Simulation summary

Crystal, Symmetry, System, Method, Remark, Specific surface energy [J/m^2]
Be₄PoTe₃, Pmn2₁, (210)-oriented surface, r²SCAN+rVV10, -, 0.50
CsRbCd2BrCl5, Pmc21, (010) surface, r²SCAN+rVV10, -, 0.32
Mg₂PtIn, P6₃/mmc, (101̄2)-oriented surface, DFT (r2SCAN), -, 0.96
Y₂(CO₃)₃, Amm2, (122)-oriented surface, DFT (r2SCAN), may be polar, 0.67
Ca₄SiTe₂, I4̄2d, (001)-oriented surface, DFT (r2SCAN), -, 0.60
HfV2O7, C2, (021) surface, DFT (r2SCAN), perhaps lowered by a distortion, 0.93
Na₂BiSbO₆, Pnn2, (110)-oriented surface, DFT (r2SCAN), may be polar, 0.90
Pb7Hf3O20, P2/c, (210) surface, DFT (r2SCAN), -, 1.21
Hf₂ZrO₆, Pca2₁, (100)-oriented surface, DFT (r2SCAN), -, 1.65
Mg₃Cu₂Al, Fd3̄m, (331)-oriented surface, DFT (r2SCAN), -, 1.22
Li2MgNi2CuAs3, Amm2, "(122) surface, no spin", DFT (r2SCAN), -, 0.94
RbBa₂AgHg₂Se₂S₂F₂, C2/m, (171)-oriented surface, DFT (r2SCAN), -, 0.30
CaAu₃Al₇, R3̄c, (011̄2)-oriented surface, DFT (r2SCAN), -, 1.17
ScCu, Cmcm, (100)-oriented surface, DFT (r2SCAN), -, 1.44
Ba₂PdH₄, Pnma, (001)-oriented surface, r²SCAN+rVV10, -, 0.60
Na₈CdSb₂O₁₀, P1̄, (111̄)-oriented surface, DFT (r2SCAN), -, 0.67
Mn3Fe3BP2, P-62m, (30-31) surface, DFT (r2SCAN), -, 2.04
NdCu₃Ni₄O₁₂, Im3̄, (110)-oriented surface, DFT (r2SCAN), -, 1.65
Ba₂In₂Te₃, R3̄m, (0001)-oriented surface, r²SCAN+rVV10, -, 0.34
CaY₅RuIr₃Ge₂Si₄, Cm, (001)-oriented surface, DFT (r2SCAN), -, 1.11
KMnO₄, Pnma, "(110)-oriented surface, without spin polarization", r²SCAN+U, -, 0.19
La₂FePd₆, Fm3̄m, (331)-oriented surface, DFT (r2SCAN), -, 1.35
Zn₂Sn₂Sb₃As, C2, (110)-oriented surface, r²SCAN+rVV10, may be polar, 0.73
CoGaAs, R3̄m, "(0001)-oriented surface, without spin polarization", DFT-PBEsol, -, 0.66
CsRb2Cu3(AsO4)2, R-3m, (0001) surface, DFT (r2SCAN), may be polar, 0.68
NaCa₃Mn₄HSi₈O₂₃, P1, (010)-oriented surface, r²SCAN+U, may be polar, 0.99
Mg₃Ni₃Al₂, R3̄m, "(101̄4)-oriented surface, without spin polarization", DFT (r2SCAN), -, 1.58
GaTaO₄, I4₁md, (100)-oriented surface, DFT (r2SCAN), -, 0.95
ZnAlTaO5, Cc, (001) surface, DFT (r2SCAN), may be polar, 1.57
ErPt₅Ga₂, I4/mmm, (116)-oriented surface, DFT (r2SCAN), -, 1.39
LiMg4RhF12, I41md, (100) surface, DFT (r2SCAN), -, 0.82
La7BiTi8Sb8O48, P312, (10-10) surface, DFT (r2SCAN), may be polar, 1.52